First-principles data

trigonal Zn3Se2Te (P31m) by MACE-MPA-0 (machine-learned potential) -> ΔEf -0.63 eV atom⁻¹
monoclinic La2SiO5 by vdW-DF-C09 (remark: doubtful: it includes the strain energy of another functional's geometry) -> ΔEf -3.49 eV atom⁻¹